Task: estimate the PBE+D3(BJ) result for TiSn2S5Se [P3m1, No. 156] (ε_[0001] = +0.75%, uniaxial).
Answer: lattice constant a 3.596 Å, c-axis lattice parameter 17.41 Å, ρ_calc 4.468 g/cm3, average nearest-neighbour interatomic distance 2.538 Å, distance from titanium to the closest atom in its first coordination shell 2.435 Å and longest Ti bond length in the first coordination shell 2.598 Å